Computed values

With PBEsol, we obtain for the symmetric Σ21 (4-21) [11-2] tilt boundary in FCC Cu (remark: not checked against measurements) a work of separation of the interface of 3.08 J/m². Calculations on the Σ25 (430)[001] symmetric tilt grain boundary in fcc Ir with PBEsol (remark: not checked against measurements) yield a work of separation of the interface of 4.97 J/m². Calculations on the Σ41 (540)[001] symmetric tilt grain boundary in bcc Mo with RPBE (remark: not checked against measurements) yield a work of separation of the interface of 4.26 J/m². Calculations on the Σ27 (115)[1-10] symmetric tilt grain boundary in bcc W with RPBE (remark: not checked against measurements) yield a work of separation of the interface of 4.64 J/m². With r2SCAN, we obtain for the Σ33(118) STGB with tilt axis [1-10] in face-centred cubic Al (remark: not checked against measurements) a work of separation of the interface of 1.61 J/m². With PBEsol, we obtain for the Σ3 (552)/(112)[1-10] asymmetric tilt grain boundary in fcc Rh (remark: not checked against measurements) a work of separation of the interface of 4.98 J/m². Calculations on the Σ57 (445)[1-10] symmetric tilt grain boundary in CsCl-type NiAl with RPBE (remark: not checked against measurements; the cut leaves faces that lie above the crystal's plain ones) yield a work of separation of the interface of 3.05 J/m². Calculations on the Σ17(223)[1-10] STGB in bcc Ta with RPBE (remark: not checked against measurements; may depend on the cell's size) yield a work of separation of the interface of 4.06 J/m².